{"formula": "FeAlB", "sg": "Pmma", "xc": "r²SCAN", "net magnetic moment [μB/atom]": 0.2}
{"formula": "SnMoO4", "sg": "No. 109", "xc": "r²SCAN", "net magnetic moment [μB/atom]": 0.3}
{"formula": "Na2Si2H", "sg": "No. 15", "xc": "r²SCAN", "net magnetic moment [μB/atom]": 0.0}
{"formula": "Ruddlesden-Popper Sr3Fe2O6", "xc": "HSE06", "net magnetic moment [μB/atom]": 0.0}
{"formula": "Cu16Mg7VO32", "sg": "No. 8", "xc": "r²SCAN+U", "remark": "the magnetic order is undecided", "net magnetic moment [μB/atom]": 0.1}
{"formula": "LaAg", "sg": "No. 62", "xc": "r²SCAN", "net magnetic moment [μB/atom]": 0.0}
{"formula": "KLiZnP2O7", "sg": "No. 14", "xc": "r²SCAN", "net magnetic moment [μB/atom]": 0.0}
{"formula": "Sr7MgMn4Fe4O24", "sg": "R3m", "xc": "r²SCAN", "net magnetic moment [μB/atom]": 0.6}